Computed values

Formula	Functional	Remark	Calculated lower sheet's gap [eV]	Calculated upper sheet's gap [eV]
YOBr/MoSTe heterobilayer	HSE06 with r²SCAN's spin-orbit shift	-	1.49	5.89
HfSeS/HfS2 heterobilayer	HSE06 with r²SCAN's spin-orbit shift	-	2.01	1.41
Mg(OH)2/Sb2Te3 heterobilayer	HSE06 with r²SCAN's spin-orbit shift	-	0.718	4.69
PtSeS/WSTe heterobilayer	HSE06 with r²SCAN's spin-orbit shift	unreliable, as it has next to no gap	1.65	2.11